First-principles data

compound	symmetry	case	method	strain ε at the optimal simple lattice match with MgO(001) [%]	minimal coincident interface area (MCIA) with MgO(001) at 2% tolerance [Å²]
C54 TiGe2	Fddd, #70	substrate: MgO(001)	DFT-r2SCAN	4.2	132